* rhombohedral Be3ZnS2Se2 in R3m, rhombohedral: GGA-PBEsol formation enthalpy -0.9 eV atom⁻¹
* Ir3WO8 in Immm: MACE-MPA-0 (machine-learned potential) K_0 257 GPa
* tetragonal Li2RaSiSe4 in I-42m, tetragonal: r²SCAN electron effective mass 0.42 m₀
* rhombohedral Hg3CdSe4 in R3m, rhombohedral: CAM-B3LYP theoretical smallest direct gap 2.182 eV
* ClBr in P21/c: HSE06+D3 min. optical phonon freq. at Γ (imag. as negative) 19.85 cm^-1
* hexagonal Ti6Se5O in P-62m, hexagonal: HSE theoretical VBM–CBM gap 0.0 eV
* rhombohedral CsScSeTe in R3m, rhombohedral: HSE theoretical smallest direct gap 2.264 eV
* monoclinic Pb7Sn3 in C2/m, monoclinic: LDA density of states N(E) averaged over approximately E_F ± 0.2 eV 0.487 states/eV per atom